First-principles data

Task: estimate the DFT (PBEsol) result for F diffusion along the Mo Σ13(510)[001] symmetric tilt GB (bcc) (remark: the same calculation in r2SCAN missed its lab check).
Answer: segregation energy from its most stable site in bulk Mo (negative if bound) -2.82 eV